DFT results

crystal	symmetry	case	method	remark	result
CaNb4O8	Cm	-	r2SCAN	-	net magnetic moment μ 0.00 μ_B/atom
MgTi3N4	Cmmm	(201)-oriented surface	RPBE	on (201), O next to Mg, H to N	E_ads(dissociated H2O, adjacent fragments, RPBE) -0.15 eV
Ti3AlC2	P63/mmc	(0001) surface	r²SCAN+rVV10	-	surface energy σ 2.31 J m-2
Ba4Bi3	I-43d	-	r2SCAN	-	bulk modulus 26 GPa
Ba3Pt4Bi4	C2/m	-	r2SCAN	-	mean atomic volume 29.5 Å^3/atom
B2 TmIr	-	(221)-oriented surface	r2SCAN	-	surface energy σ 1.88 J m-2
Sc6IrO12	R-3	V_O^0 defect, O-rich conditions	r2SCAN	-	formation energy E_f 2.30 eV
high-temperature germanium disulfide	-	vanadium at the germanium position	r²SCAN+rVV10, against HSE06's band edges	-	donor transition level below the conduction band minimum 2.58 eV; acceptor transition level relative to the valence band maximum 2.14 eV; trap depth of the deepest defect level, relative to the nearest band edge 1.33 eV